Sn2TeS (Pmc21) by r²SCAN+rVV10 → electron effective mass 0.26 mₑ
Cr4OF11 (C2) by r²SCAN+U → electron effective mass 27.00 mₑ
Ca2Ti2O5Se2 (C2/m) by DFT (r2SCAN) → electron effective mass 0.47 mₑ
Mn2VSbO6 (P21/c) by r²SCAN+U → electron effective mass 11.00 mₑ
LaNdS2F2 (P4mm) by DFT (r2SCAN) → electron effective mass 0.44 mₑ
PaNpVO6 (P-31c) by DFT (r2SCAN) → electron effective mass 2.80 mₑ
KVOCl4 (C2) by r²SCAN+rVV10 → electron effective mass 4.90 mₑ
PdTeO4 (Pbcn) by DFT (r2SCAN) → electron effective mass 0.64 mₑ
C6H14MgN8O14 (P-1) by r²SCAN+rVV10 → electron effective mass 5.20 mₑ
Cs3PaSn2S6 (C2/m) by r²SCAN+rVV10 → electron effective mass 13.00 mₑ
Rb3NaU3Se8 (C2/m) by r²SCAN+rVV10 → electron effective mass 3.40 mₑ
NaBiPo2 (R-3m) by r²SCAN+rVV10 → electron effective mass 0.09 mₑ